According to r2SCAN+rVV10, a C atom (bonded to 3 C) of intact adsorbed Ru(EtCp)2 on bare Cu(100) (coverage 0.99 per nm²) (remark: partly dissociated, with a bond stretched by over 18%) has a minimum bond distance r_min(C–C) of 1.42 Å, a maximum bond distance r_max(C–C) of 1.50 Å and a height relative to the topmost heavy atom of the surface before adsorption of 2.3 Å. According to r2SCAN+rVV10, a surface C atom (bonded to 3 C, and to Hf of the adsorbate; 0.1 Å above the adsorbate-free surface's top heavy atom) beside reacted Hf(NMe2)4 (split into C8H23HfN4 (on C) and H (on C)) on bare diamond(100), with symmetric dimers (2×1) (coverage 0.99 per nm²) (remark: other products may be lower) has a minimum bond distance r_min(C–C) of 1.53 Å, a maximum bond distance r_max(C–C) of 1.63 Å and a distance from surface C to the bonded Hf atom of the adsorbate of 2.32 Å.